First-principles data

harmonic transition-state theory on rev-vdW-DF2 gives the reaction Ta(N(CH3)2)4(NH)* → Ta(HN(CH3)2)(N(CH3)2)3N* on N-terminated ε-TaN(10-11) (remark: this method missed its lab check on barriers) a log10 of the rate constant of the forward reaction in s⁻¹ at 200 °C of 6.8, a log10 of the rate constant of the forward reaction in s⁻¹ at 300 °C of 7.9, a log10 of the rate constant of the forward reaction in s⁻¹ at 400 °C of 8.7 and a base-10 logarithm of the reverse reaction rate constant in s⁻¹ at 300 °C of 6.6.
binary-encounter-Bethe (BEB) theory on Hartree-Fock orbitals with an ωB97M-V threshold gives gaseous BMe2(StBu) (name: (tert-butanethiolato)dimethylborane) (remark: not checked against measurements) a Maxwellian electron-impact ionization rate coefficient at T_e = 2 eV of 4.7e-16 m³/s, a Maxwellian electron-impact ionization rate coefficient at T_e = 3 eV of 3.9e-15 m³/s, a Maxwellian electron-impact ionization rate coefficient at T_e = 5 eV of 2.7e-14 m³/s and a Maxwellian electron-impact ionization rate coefficient at T_e = 10 eV of 1.5e-13 m³/s.
r2SCAN gives an O atom (bonded to 3 Ga; to 2 Ga and 1 Zn without the defect; 1.64 Å from the defect) at an O vacancy (charge +2; the missing O was bonded to 3 Ga; nearest metals Ga at 1.7 Å, Ga at 1.9 Å, Zn at 3.1 Å, Zn at 3.3 Å and Ga at 3.4 Å) in a-InGaZnO (In:Ga:Zn = 1:3:2) (remark: not checked against measurements; a learned potential made the glass; includes a lasting rearrangement of the glass; without the cell's charged background, about 0.2 eV higher per unit of positive charge; with the core hole its sign may differ) a ΔE_B(O 1s, initial state) with respect to the pristine-film O average of 0.43 eV and an O 1s BE shift (initial state only, same atom, defective minus pristine) of 0.58 eV.
DD-PBE0 on HSE06 geometries predicts that a C dopant on an O site neighboring a B dopant on a Si site (CO–BSi) in low quartz (silica) (charge 0, spin 1/2, about C1 symmetry, nucleus: O with 1 C at 1.38 Å and 1 Si at 1.63 Å, 1.38 Å from the atom with the most spin) has a ¹⁷O Fermi contact term of -19.1 MHz, an electron–nuclear dipolar coupling constant T for ¹⁷O (A∥ = A_iso + 2T) of -20.7 MHz, a ¹⁷O NQCC of -9.87 MHz and a Voronoi atomic spin population ρ of 0.108 electrons.
r2SCAN predicts that an In atom (neighbours O at 2.08, 2.09, 2.11, 2.17 and 2.28 Å; H at 2.02 Å; nearest metal Ga at 2.99 Å; 2.02 Å from the defect) at an O vacancy holding two H (charge +1; as two H on metals; the missing O was bonded to 3 In and 1 Zn; nearest metals Zn at 1.7 Å, In at 2.3 Å, In at 2.3 Å, In at 2.5 Å and Zn at 3.0 Å) in amorphous InGaZnO4 (remark: a learned potential made the glass; the structure isn't a minimum in HSE06; this form is never the stable one in HSE06) has a s contribution to the local spin moment in the PAW sphere of -0.004 electrons, a p-electron spin moment of the atom within its PAW sphere of 0.003 electrons and a d contribution to the atomic spin moment inside the PAW sphere of 0.011 electrons.
r2SCAN gives substitutional ruthenium on an tungsten site in a-W₃₆Si₁₄N₅₀ (arithmetic mean over sites) (remark: not checked against measurements; a learned potential made the glass; the glass settled further at some sites) a formation energy of the substitutional atom, bulk Ru and W references of -0.01 eV.
HSE06 predicts that interstitial Ta in monoclinic ZrO2 (P21/c) (with the pure elements as reservoirs) (remark: a lower state may be missing; a hybrid suits this metal reservoir poorly; not checked against measurements) has a defect formation energy E^f for a mid-gap Fermi level of 1.00 eV, a most stable charge state with the Fermi level at midgap of 4 e, an energy of formation for net charge +4 with the electron chemical potential at the VBM of -9.54 eV, an energy of formation for net charge +3 with the electron chemical potential at the VBM of -6.30 eV, an energy of formation for net charge +2 with the electron chemical potential at the VBM of -3.02 eV and an energy of formation for net charge +1 with the electron chemical potential at the VBM of 1.06 eV.
r2SCAN gives sulfur at the (101̄2)[12̄10] symmetric tilt grain boundary in hcp ruthenium (interstitial site of lowest energy, 1 impurity atom per 0.69 nm²) (remark: this method missed its lab check) a segregation energy relative to a substitutional site in bulk Ru (negative = favorable segregation) of -0.82 eV.
transition-state theory on ωB97M-V//r²SCAN+rVV10 predicts that the reaction P(SiH3)3(g) + Cl* → P(SiH3)2* + SiH3Cl(g) (exchange with a surface group; the two bonds swap partners) at a surface Ge atom on chlorine-passivated germanium (110) surface (periodic surface cell, 1.36 nm²) (remark: not checked against measurements; includes the strain of a crowded layer) has a decadic logarithm of the rate per available site in 1/s, from the gas phase over the barrier, at 1 Torr and 300 °C of -19.1, a decadic logarithm of the rate per available site in 1/s, from the gas phase over the barrier, at 1 Torr and 400 °C of -16.4, a decadic logarithm of the rate per available site in 1/s, from the gas phase over the barrier, at 1 Torr and 500 °C of -14.4, a log₁₀ of the first-order rate constant for reaction from the adsorbed state, in s⁻¹, at 300 °C of -11.7, a log₁₀ of the first-order rate constant for reaction from the adsorbed state, in s⁻¹, at 400 °C of -8.6 and a log₁₀ of the first-order rate constant for reaction from the adsorbed state, in s⁻¹, at 500 °C of -6.3.
r2SCAN gives the polar Pca2₁ phase of HfO₂ with 3.12 cat.% Ca and compensating vacancies on 1.56% of O sites ((001) film, +2% biaxial strain, Hf₃₁CaO₆₃ SQS cell, single domain, axis 1 = long axis, axis 3 ∥ P (fluorite reference)) (remark: not checked against measurements) an effective piezoelectric coefficient d33,f of a clamped film along the film normal of -5.80 pm/V.
r²SCAN+rVV10 gives a 2-atom Ir cluster on bare Si0.5Ge0.5(100), with buckled dimers (p(2×2)) (lowest-energy motif found, surface reactions not excluded) (remark: this method missed its lab check; may include a change of the surface itself; an atom lies within the surface; it reacts with the surface, and a lower structure may well be missing) an energy per atom relative to the bulk metal of 0.76 eV and a per-atom atomization energy of the supported cluster, to free atoms and the bare surface of 6.81 eV.
ωB97M-V/SMD//B3LYP-D4 gives the aqueous reaction SiF3(NH2) + H2O → NH3 + SiF3(OH) (undissociated molecules at 1 mol/L in pure water, no explicit solvent) (remark: checked against only a few measurements) a G(products) − G(reactants) at 25 °C of -31.1 kJ mol⁻¹ and a change in electronic energy on reaction of -23.5 kJ mol⁻¹.
HSE06 gives a Ti dopant on a Ta site (TiTa) in ferroelectric lithium tantalate (R3c, rhombohedral) (using elemental reference phases for the atomic chemical potentials) (remark: a hybrid suits this metal reservoir poorly; not checked against measurements) a defect formation energy E^f for a mid-gap Fermi level of 0.79 eV, a most stable charge state with the Fermi level at midgap of -1 e, an energy of formation for net charge -1 with the electron chemical potential at the VBM of 3.54 eV and an energy of formation for net charge -2 with the electron chemical potential at the VBM of 8.25 eV.
RPBE//r²SCAN+rVV10 gives the reaction SiH2Cl2(g) → SiH2Cl* + Cl* (dissociative adsorption; the two halves go to facing atoms of two dimer rows) at whichever two nearby dimer atoms give the lowest path (bare Si and bare Si) on clean Si(001)-2×1, strained by +3.0% in its plane (2.51 nm² cell) (remark: not checked against measurements; a bare dimer is flat rather than buckled in some state; on this stretched face a flat dimer may be lower) a reaction energy from separated reactants to product of -1.38 eV and a reaction energy ΔE, separated reactants → product, at the most favorable site found of -1.59 eV.
HSE06 gives a Ge atom (bonded to 4 O at 1.72 to 1.75 Å; 5.0 Å into the amorphous GeO2 from the interface) in a stack of nitrided GeO2 on Ge(001) (remark: one small model of the interface) a ground-state Ge partial charge from intrinsic atomic orbitals of 1.67 e.
HSE06 + transition-state theory with a kT/h prefactor gives the Si2N• dangling-bond center near the nitrided SiO₂/Si(110) interface (0.3 Å into the amorphous SiO2 from interface 2, total charge +1, reaction: N-H + H in a bond of the channel → bare N + H2) (remark: one path at one site in one model; the atom ends bonded to another, not bare; a route with other bond changes is lower; not checked against measurements) a log10 k_−1 (k_−1 in s⁻¹, reverse step, ZPE-corrected) at 125 °C of -10.0 and a log10 k_−1 (k_−1 in s⁻¹, reverse step, ZPE-corrected) at 400 °C of -0.4.
binary-encounter-Bethe (BEB) theory on Hartree-Fock orbitals with an ωB97M-V threshold gives gaseous MoO2Et (name: ethyldioxomolybdenum) (remark: not checked against measurements; Hartree-Fock's electronic state may differ from DFT's) a Maxwellian electron-impact ionization rate coefficient at T_e = 2 eV of 2.3e-16 m³/s, a Maxwellian electron-impact ionization rate coefficient at T_e = 3 eV of 1.8e-15 m³/s, a Maxwellian electron-impact ionization rate coefficient at T_e = 5 eV of 1.3e-14 m³/s and a Maxwellian electron-impact ionization rate coefficient at T_e = 10 eV of 7.1e-14 m³/s.
r2SCAN gives an O atom (bonded to 2 Ga and 1 Zn; 3.05 Å from the defect) at an O vacancy (charge +2; the missing O was bonded to 1 In and 2 Ga; nearest metals Ga at 2.2 Å, In at 2.3 Å, Ga at 2.4 Å, Ga at 3.4 Å and Zn at 3.5 Å) in a-InGaZnO (In:Ga:Zn = 2:3:1) (remark: not checked against measurements; a learned potential made the glass; without the cell's charged background, about 0.2 eV higher per unit of positive charge; with the core hole its sign may differ) a ΔE_B(O 1s, initial state) with respect to the pristine-film O average of -0.24 eV and an O 1s BE shift (initial state only, same atom, defective minus pristine) of 0.31 eV.
r²SCAN on HSE06 geometries predicts that a P monovacancy neighboring an In monovacancy (VP–VIn) in indium phosphide (charge -1, spin 1/2, about C3v symmetry, nucleus: P with 3 In at 2.51 to 2.53 Å, 4.83 Å from the atom with the most spin, mean of 3 alike) (remark: this charge is never the stable one) has a Voronoi atomic spin population ρ of 0.006 electrons.
harmonic transition-state theory on optB88-vdW//rev-vdW-DF2 gives the reaction Pt(CH3)3(Cp)* → Pt(cyclo[CCHCHCHCH])(CH3)3* + H* on Si-terminated PtSi(011) (axes b < a < c) (remark: the same calculation in rev-vdW-DF2 missed its lab check on barriers) a log10 of the rate constant of the forward reaction in s⁻¹ at 200 °C of 6.5, a log10 of the rate constant of the forward reaction in s⁻¹ at 300 °C of 7.5, a log10 of the rate constant of the forward reaction in s⁻¹ at 400 °C of 8.2, a 300 °C reverse rate constant per site at unit coverages, log10(k/s⁻¹) of -6.2 and a log10 of the reactive uptake coefficient per gas-surface collision at T = 300 °C of -2.8.
HSE06+rVV10 on r²SCAN+rVV10 geometries gives single Sn atom on free-standing monolayer 1H-WS₂ with a V_WS3 vacancy complex (one W and three neighbouring S, cut from the upper face) (remark: not checked against measurements; leaving the opening costs more) a crossing barrier from the upper face to the lower face, with the landed adatom as initial state of 0.52 eV and a crossing barrier from the lower face to the upper face, with the landed adatom as initial state of 0.73 eV.
r²SCAN on r²SCAN+rVV10 geometries gives a free-standing (111) slab of polar orthorhombic (Pca21) HfO₂ with 5 cation layers (polar axis along c, 1 HF adsorbed on each surface per 45 Å² cell) (remark: not checked against measurements) a ΔE_bulk of the parent phase relative to the m-phase (P21/c) of 61.7 meV per cation.
optB88-vdW//rev-vdW-DF2 gives the conversion of surface-bound SiH₄ to surface-bound SiH₃ and one H adatom on Rh(111) with acac preadsorbed at an areal density of 1.3 nm⁻² (1.57 nm² cell, acac: acetylacetonate) (remark: the same calculation in rev-vdW-DF2 missed its lab check on clean surfaces' barriers; the path may rise further; only an estimate, as no saddle converged; further bonds break past the saddle) an apparent activation energy relative to the gas-phase reactant of -0.25 eV.
PBEsol gives Re at the Σ11 (113)[11̄0] symmetric tilt grain boundary in bcc Mo (solute coverage of one atom per 0.99 nm²) (remark: only its sign in r2SCAN was checked against measurements) a ΔW_sep per solute atom (Rice-Wang), as-cleaved solute site, negative for embrittlement of 0.60 eV.